Task: estimate the rSCAN result for aluminum phosphide (AlP) [P42/mnm] ((100) plane strained biaxially by +0.5%).
Answer: V/N 21 Å³/atom

Q: What does DFT (PBEsol) give for Co2DyTi2 [I4/mmm] (-1.5% [100] uniaxial strain)?
A: The V/N is 16 Å³/atom.